Calculated properties

- gas-phase reaction of RuH2(PF3)3 with CH3CH2I giving the oxidative-addition product RuH2(C2H5)I(PF3)3: ωB97X-D3(BJ) (remark: a species has a lower, rearranged form) ΔS_rxn at 298 K and 1 bar -201.3 J/(mol K), zero-point vibrational energy contribution to the heat of reaction 6.5 kJ mol⁻¹